DFT results

PBEsol on HSE06 geometries gives an O vacancy (charge -1; spin moment 1 μB; 1.8 Å into the amorphous Al2O3 from the interface at the C face (000-1) of 4H-SiC; nearest its centre are Al at 1.2 Å, Al at 1.8 Å and Al at 2.0 Å) in a stack of Al2O3 on 4H-SiC(0001) (remark: atoms' shifts narrowly missed their lab check; one small model of the interface) an initial-state shift in the 1s binding energy of one oxygen atom caused by the defect centered 3.3 Å away of -0.93 eV, an initial-state ΔBE(O 1s) due to the defect (single atom, lower ΔBE of 2 site types 3.4 Å from defect center) of -0.70 eV, an initial-state O 1s core-level shift (CLS) in binding energy due to the defect for a single atom at 3.4 Å from its centre (higher in value of 2 inequivalent sites there) of -0.33 eV, an initial-state ΔBE(C 1s) due to the defect (single atom, lower ΔBE of 2 site types 3.4 Å from defect center) of -0.42 eV and an initial-state C 1s core-level shift (CLS) in binding energy due to the defect for a single atom at 3.4 Å from its centre (higher in value of 2 inequivalent sites there) of -0.30 eV.
PBEsol on r²SCAN geometries gives La on Al's site (2.4 Å into the amorphous Al2O3 from the electrode's outer plane; nearest its centre are La at 0.0 Å, O at 2.2 Å and O at 2.3 Å) in a stack of amorphous Al2O3 between Mo(110) electrodes with 6.2 more O per nm² (remark: atoms' shifts narrowly missed their lab check; one small model of the interface; the stack has a lower, rebuilt form) an initial-state shift in the 1s binding energy of one oxygen atom caused by the defect centered 3.5 Å away of -0.43 eV.
PBEsol on HSE06 geometries predicts that an O vacancy (charge +2; at the interface; nearest its centre are O at 1.2 Å, O at 2.2 Å and Hf at 2.2 Å) in a stack of amorphous Al2O3 with an orthorhombic Hf0.5Zr0.5O2(100) overlayer (remark: atoms' shifts narrowly missed their lab check; one small model of the interface; the alloy is an ordered stand-in) has an initial-state shift in the 1s binding energy of one oxygen atom caused by the defect centered 1.2 Å away of 0.50 eV, an initial-state shift in the 1s binding energy of one oxygen atom caused by the defect centered 2.2 Å away of 0.73 eV, an initial-state shift in the 4f binding energy of one hafnium atom caused by the defect centered 2.2 Å away of 0.76 eV, an initial-state shift in the 2p binding energy of one aluminum atom caused by the defect centered 2.3 Å away of 0.57 eV, an initial-state shift in the 3d binding energy of one zirconium atom caused by the defect centered 2.4 Å away of 0.05 eV and an initial-state shift in the 2p binding energy of one aluminum atom caused by the defect centered 2.4 Å away of 0.55 eV.
PBEsol on r²SCAN geometries predicts that C on O's site (in the electrode's outer plane; nearest its centre are C at 0.0 Å, N at 1.4 Å and Ti at 2.1 Å) in a stack of TiN(001)/a-Ta2O5/TiN(001) stack with 5.2 extra O atoms per nm² (remark: atoms' shifts narrowly missed their lab check; one small model of the interface; includes a wider rearrangement of the stack; atoms move off their sites) has an initial-state shift in the 1s binding energy of one oxygen atom caused by the defect centered 2.9 Å away of 0.01 eV, an initial-state shift in the 1s binding energy of one oxygen atom caused by the defect centered 3.0 Å away of 0.13 eV, a mean defect-induced chemical shift of the nitrogen 1s binding energy (initial state, 2 atoms at 3.0 Å from the defect centre) of -0.03 eV, a defect-induced ΔE_B(N 1s) (initial state, averaged over 3 atoms 3.1 Å from the defect center, lower of 2 distinct values there) of 0.00 eV, a defect-induced initial-state N 1s binding-energy shift averaged over 2 atoms 3.1 Å from the defect center (higher-valued of 2 site types at that distance) of 0.11 eV and an initial-state shift in the 1s binding energy of one nitrogen atom caused by the defect centered 3.2 Å away of 0.02 eV.
PBEsol on HSE06 geometries predicts that interstitial H (charge +1; 2.0 Å into the amorphous SiO2 from the interface; nearest its centre are H at 0.0 Å, O at 1.0 Å and Si at 2.3 Å) in a stack of amorphous ZrO2 on an amorphous SiO2 substrate (remark: atoms' shifts narrowly missed their lab check; one small model of the interface) has an initial-state shift in the 1s binding energy of one oxygen atom caused by the defect centered 3.5 Å away of 0.22 eV, an initial-state shift in the 2p binding energy of one silicon atom caused by the defect centered 3.5 Å away of 0.12 eV and an initial-state shift in the 1s binding energy of one oxygen atom caused by the defect centered 3.6 Å away of 0.24 eV.
PBEsol on HSE06 geometries gives an O vacancy (charge 0; 3.8 Å into the amorphous Al2O3 from the interface; nearest its centre are Al at 1.3 Å, Al at 1.5 Å and O at 2.4 Å) in a stack of Al2O3 on (001) silicon (remark: atoms' shifts narrowly missed their lab check; one small model of the interface; includes a wider rearrangement of the stack) an initial-state O 1s core-level shift (CLS) in binding energy due to the defect for a single atom at 2.7 Å from its centre (higher in value of 2 inequivalent sites there) of 0.36 eV, an initial-state shift in the 1s binding energy of one oxygen atom caused by the defect centered 2.8 Å away of 0.79 eV, an initial-state shift in the 1s binding energy of one oxygen atom caused by the defect centered 2.9 Å away of -0.07 eV, an initial-state shift in the 2p binding energy of one aluminum atom caused by the defect centered 2.9 Å away of 0.54 eV, an initial-state ΔBE(O 1s) due to the defect (single atom, lower ΔBE of 2 site types 3.1 Å from defect center) of -0.73 eV and an initial-state O 1s core-level shift (CLS) in binding energy due to the defect for a single atom at 3.1 Å from its centre (higher in value of 2 inequivalent sites there) of 0.23 eV.
PBEsol on HSE06 geometries gives a Si dangling bond (backed by two Ge and one O) with added S (charge 0; spin moment 1 μB; 0.8 Å into the amorphous SiO2 from the Si0.75Ge0.25/SiO2 interface at the channel's lower face; nearest its centre are Si at 1.0 Å, S at 1.0 Å and O at 2.3 Å) in a stack of HfO2/SiO2/Si0.75Ge0.25(001) (channel strained to Si) (remark: atoms' shifts narrowly missed their lab check; one small model of the interface; the alloy is an ordered stand-in) an initial-state shift in the 1s binding energy of one oxygen atom caused by the defect centered 4.4 Å away of -0.09 eV, an initial-state shift in the 4f binding energy of one hafnium atom caused by the defect centered 4.5 Å away of 0.00 eV, an initial-state shift in the 1s binding energy of one oxygen atom caused by the defect centered 4.5 Å away of -0.15 eV, an initial-state shift in the 1s binding energy of one oxygen atom caused by the defect centered 4.8 Å away of -0.18 eV and a mean defect-induced chemical shift of the silicon 2p binding energy (initial state, 2 atoms at 4.8 Å from the defect centre) of -0.07 eV.
PBEsol on r²SCAN geometries gives Si on Hf's site (3.2 Å into the monoclinic HfO2(010) from the electrode's outer plane; nearest its centre are Si at 0.0 Å, O at 1.7 Å and O at 1.7 Å) in a stack of monoclinic-phase HfO2(010) between two Pt(111) electrodes (remark: atoms' shifts narrowly missed their lab check; one small model of the interface; atoms move off their sites) a defect-induced O 1s core-level binding energy shift (initial-state approximation, single atom at 1.7 Å from the defect centre, 3rd highest in value of 3 groups there) of 0.03 eV, an initial-state contribution to the defect-induced O 1s binding-energy shift ΔE_B of an individual atom 1.7 Å from the defect center (algebraically 2nd highest of 3 distinct shifts at that distance) of 0.30 eV, an initial-state O 1s core-electron binding energy shift (ΔCEBE) induced by the defect on one atom lying 1.7 Å from its centre, the highest in value of 3 classes at that radius of 0.54 eV, an initial-state ΔBE(O 1s) due to the defect (single atom, lower ΔBE of 2 site types 1.8 Å from defect center) of 0.43 eV, an initial-state O 1s core-level shift (CLS) in binding energy due to the defect for a single atom at 1.8 Å from its centre (higher in value of 2 inequivalent sites there) of 1.08 eV and an initial-state shift in the 4f binding energy of one hafnium atom caused by the defect centered 3.0 Å away of 0.23 eV.
PBEsol on HSE06 geometries predicts that an O vacancy with added S (charge +6; 2.2 Å into the amorphous HfO2 from the interface; nearest its centre are S at 0.0 Å, O at 1.5 Å and O at 1.5 Å) in a stack of amorphous HfO2 on amorphous In2O3 (remark: atoms' shifts narrowly missed their lab check; one small model of the interface; includes a wider rearrangement of the stack) has a defect-induced ΔE_B(O 1s) (initial state, averaged over 2 atoms 1.5 Å from the defect center, lower of 2 distinct values there) of 2.72 eV, an initial-state O 1s core-level shift (CLS) in binding energy due to the defect for a single atom at 1.5 Å from its centre (higher in value of 2 inequivalent sites there) of 3.05 eV, an initial-state shift in the 3d binding energy of one indium atom caused by the defect centered 2.7 Å away of 1.04 eV, an initial-state shift in the 1s binding energy of one oxygen atom caused by the defect centered 2.9 Å away of 0.74 eV, an initial-state shift in the 1s binding energy of one oxygen atom caused by the defect centered 3.0 Å away of 0.87 eV and an initial-state ΔBE(Hf 4f) due to the defect (single atom, lower ΔBE of 2 site types 3.1 Å from defect center) of 0.79 eV.
PBEsol on HSE06 geometries predicts that an O vacancy (charge 0; 2.8 Å into the amorphous HfSiO4 from the interface; nearest its centre are O at 1.2 Å, Hf at 2.0 Å and O at 2.7 Å) in a stack of HfSiO4 on (001) silicon (remark: atoms' shifts narrowly missed their lab check; one small model of the interface; includes a wider rearrangement of the stack; atoms move off their sites) has an initial-state shift in the 1s binding energy of one oxygen atom caused by the defect centered 1.2 Å away of -0.52 eV, an initial-state shift in the 4f binding energy of one hafnium atom caused by the defect centered 2.0 Å away of -0.24 eV, an initial-state ΔBE(O 1s) due to the defect (single atom, lower ΔBE of 2 site types 2.7 Å from defect center) of -0.23 eV, an initial-state O 1s core-level shift (CLS) in binding energy due to the defect for a single atom at 2.7 Å from its centre (higher in value of 2 inequivalent sites there) of -0.01 eV, an initial-state shift in the 4f binding energy of one hafnium atom caused by the defect centered 3.0 Å away of -0.84 eV and an initial-state shift in the 1s binding energy of one oxygen atom caused by the defect centered 3.0 Å away of 0.09 eV.
PBEsol on HSE06 geometries predicts that an O dangling bond (backed by one Si) with Cl in place of the O (charge 0; 5.5 Å into the amorphous SiO2 from the interface; nearest its centre are Cl at 0.0 Å, Si at 2.0 Å and O at 2.9 Å) in a stack of Si(001) with an overlayer of SiO2 (model 3) (remark: atoms' shifts narrowly missed their lab check; one small model of the interface) has an initial-state shift in the 1s binding energy of one oxygen atom caused by the defect centered 3.4 Å away of -0.08 eV, an initial-state shift in the 2p binding energy of one silicon atom caused by the defect centered 3.6 Å away of -0.19 eV, an initial-state ΔBE(O 1s) due to the defect (single atom, lower ΔBE of 2 site types 3.7 Å from defect center) of 0.04 eV, an initial-state O 1s core-level shift (CLS) in binding energy due to the defect for a single atom at 3.7 Å from its centre (higher in value of 2 inequivalent sites there) of 0.12 eV, a defect-induced ΔE_B(Si 2p) (initial state, averaged over 2 atoms 3.8 Å from the defect center, lower of 2 distinct values there) of 0.10 eV and an initial-state Si 2p core-level shift (CLS) in binding energy due to the defect for a single atom at 3.8 Å from its centre (higher in value of 2 inequivalent sites there) of 0.17 eV.
PBEsol on HSE06 geometries gives an As dangling bond (backed by two Ga and one Al) (charge -1; 0.7 Å into the GaAs from the interface; nearest its centre are As at 0.0 Å, Ga at 2.4 Å and Ga at 2.4 Å) in a stack of Al2O3/GaAs(001) stack (As-terminated substrate) (remark: atoms' shifts narrowly missed their lab check; one small model of the interface) an initial-state shift in the 1s binding energy of one oxygen atom caused by the defect centered 4.0 Å away of -0.26 eV, an initial-state ΔBE(As 3d) due to the defect (single atom, lower ΔBE of 2 site types 4.1 Å from defect center) of -0.25 eV, an initial-state As 3d core-level shift (CLS) in binding energy due to the defect for a single atom at 4.1 Å from its centre (higher in value of 2 inequivalent sites there) of -0.19 eV and an initial-state shift in the 3d binding energy of one arsenic atom caused by the defect centered 4.3 Å away of -0.15 eV.
PBEsol on HSE06 geometries predicts that interstitial H (charge +1; 3.3 Å into the amorphous SiO2 from the interface; nearest its centre are H at 0.0 Å, O at 1.0 Å and O at 2.2 Å) in a stack of m-HfO2(001)/a-SiO2 heterostructure (remark: atoms' shifts narrowly missed their lab check; one small model of the interface) has an initial-state shift in the 1s binding energy of one oxygen atom caused by the defect centered 1.0 Å away of 3.53 eV, an initial-state shift in the 1s binding energy of one oxygen atom caused by the defect centered 2.2 Å away of 1.17 eV, an initial-state shift in the 2p binding energy of one silicon atom caused by the defect centered 2.2 Å away of 1.34 eV, an initial-state shift in the 2p binding energy of one silicon atom caused by the defect centered 2.3 Å away of 1.35 eV, an initial-state shift in the 1s binding energy of one oxygen atom caused by the defect centered 2.6 Å away of 0.94 eV and an initial-state shift in the 1s binding energy of one oxygen atom caused by the defect centered 2.9 Å away of 0.93 eV.
PBEsol on r²SCAN geometries predicts that interstitial O (1.7 Å into the amorphous Al2O3 from the electrode's outer plane; nearest its centre are O at 0.0 Å, Al at 1.7 Å and Ti at 1.7 Å) in a stack of TiN(001)/a-Al2O3/TiN(001) stack with 5.2 extra O atoms per nm² (remark: atoms' shifts narrowly missed their lab check; one small model of the interface; the stack has a lower, rebuilt form; includes a wider rearrangement of the stack; atoms move off their sites) has an initial-state O 1s core-electron binding energy shift (ΔCEBE) induced by the defect on one atom lying 2.8 Å from its centre, the highest in value of 4 classes at that radius of 0.17 eV, an initial-state shift in the 1s binding energy of one nitrogen atom caused by the defect centered 2.8 Å away of -0.51 eV, an initial-state ΔBE(O 1s) due to the defect (single atom, lower ΔBE of 2 site types 2.9 Å from defect center) of 0.16 eV, an initial-state O 1s core-level shift (CLS) in binding energy due to the defect for a single atom at 2.9 Å from its centre (higher in value of 2 inequivalent sites there) of 0.24 eV, an initial-state shift in the 1s binding energy of one nitrogen atom caused by the defect centered 3.0 Å away of -0.51 eV and an initial-state shift in the 1s binding energy of one nitrogen atom caused by the defect centered 3.1 Å away of -0.43 eV.
PBEsol on r²SCAN geometries predicts that Al on Hf's site (3.2 Å into the monoclinic HfO2(001) from the electrode's outer plane; nearest its centre are Al at 0.0 Å, O at 1.8 Å and O at 1.8 Å) in a stack of monoclinic HfO2(001) between TaN(001) electrodes (remark: atoms' shifts narrowly missed their lab check; one small model of the interface; the stack has a lower, rebuilt form; includes a wider rearrangement of the stack; atoms move off their sites) has an initial-state shift in the 1s binding energy of one oxygen atom caused by the defect centered 3.2 Å away of 0.09 eV, an initial-state shift in the 1s binding energy of one oxygen atom caused by the defect centered 3.3 Å away of -0.20 eV, an initial-state shift in the 4f binding energy of one hafnium atom caused by the defect centered 3.4 Å away of -0.02 eV, an initial-state shift in the 1s binding energy of one nitrogen atom caused by the defect centered 3.5 Å away of -0.41 eV, an initial-state shift in the 4f binding energy of one tantalum atom caused by the defect centered 3.5 Å away of 0.02 eV and an initial-state shift in the 4f binding energy of one hafnium atom caused by the defect centered 3.5 Å away of -0.11 eV.
PBEsol on HSE06 geometries gives a Ga vacancy with added H (charge -2; 3.0 Å into the amorphous InGaZnO4 from the interface; nearest its centre are H at 0.7 Å, O at 1.4 Å and O at 1.5 Å) in a stack of amorphous SiO2 on an amorphous InGaZnO4 substrate (remark: atoms' shifts narrowly missed their lab check; one small model of the interface; includes a wider rearrangement of the stack) an initial-state shift in the 1s binding energy of one oxygen atom caused by the defect centered 1.4 Å away of -0.40 eV, an initial-state shift in the 1s binding energy of one oxygen atom caused by the defect centered 1.5 Å away of -0.41 eV, an initial-state shift in the 1s binding energy of one oxygen atom caused by the defect centered 2.0 Å away of 0.06 eV, an initial-state shift in the 2p binding energy of one gallium atom caused by the defect centered 2.0 Å away of 0.12 eV, an initial-state shift in the 2p binding energy of one zinc atom caused by the defect centered 2.0 Å away of -0.16 eV and an initial-state shift in the 3d binding energy of one indium atom caused by the defect centered 2.7 Å away of -0.43 eV.
PBEsol on HSE06 geometries gives interstitial O (charge 0; 0.4 Å into the amorphous SiO2 from the interface; nearest its centre are O at 0.0 Å, Si at 1.6 Å and Al at 1.7 Å) in a stack of amorphous Al2O3 on an amorphous SiO2 substrate (remark: atoms' shifts narrowly missed their lab check; one small model of the interface; includes a wider rearrangement of the stack; atoms move off their sites; a lower structure may be missing) an initial-state shift in the 1s binding energy of one oxygen atom caused by the defect centered 2.7 Å away of -0.15 eV, an initial-state ΔBE(O 1s) due to the defect (single atom, lower ΔBE of 2 site types 2.8 Å from defect center) of 0.27 eV, an initial-state O 1s core-level shift (CLS) in binding energy due to the defect for a single atom at 2.8 Å from its centre (higher in value of 2 inequivalent sites there) of 2.68 eV, an initial-state shift in the 1s binding energy of one oxygen atom caused by the defect centered 3.0 Å away of 0.01 eV, an initial-state shift in the 1s binding energy of one oxygen atom caused by the defect centered 3.1 Å away of -0.20 eV and an initial-state shift in the 2p binding energy of one aluminum atom caused by the defect centered 3.2 Å away of -0.02 eV.
PBEsol on HSE06 geometries gives a Si dangling bond (backed by three Si) (charge -1; 0.2 Å into the Si from the Si/SiO2 interface at the channel's upper face; nearest its centre are Si at 0.0 Å, Si at 2.4 Å and Si at 2.4 Å) in a stack of Hf0.5Zr0.5O2/SiO2/Si(001) (remark: atoms' shifts narrowly missed their lab check; one small model of the interface) an initial-state shift in the 1s binding energy of one oxygen atom caused by the defect centered 4.4 Å away of -0.21 eV.
PBEsol on r²SCAN geometries gives La on Hf's site (2.4 Å into the orthorhombic Hf0.5Zr0.5O2 from the electrode's outer plane that the polarization points towards; nearest its centre are La at 0.0 Å, O at 2.4 Å and O at 2.4 Å) in a stack of Hf0.5Zr0.5O2 (orthorhombic) between two W(001) contacts (remark: atoms' shifts narrowly missed their lab check; one small model of the interface) an initial-state ΔBE(O 1s) due to the defect (single atom, lower ΔBE of 2 site types 2.4 Å from defect center) of -0.25 eV, an initial-state O 1s core-level shift (CLS) in binding energy due to the defect for a single atom at 2.4 Å from its centre (higher in value of 2 inequivalent sites there) of 0.01 eV, a mean defect-induced chemical shift of the oxygen 1s binding energy (initial state, 2 atoms at 2.5 Å from the defect centre) of -0.20 eV, an initial-state shift in the 1s binding energy of one oxygen atom caused by the defect centered 2.6 Å away of -0.26 eV, an initial-state shift in the 1s binding energy of one oxygen atom caused by the defect centered 2.7 Å away of -0.15 eV and an initial-state shift in the 4f binding energy of one tungsten atom caused by the defect centered 3.2 Å away of -0.03 eV.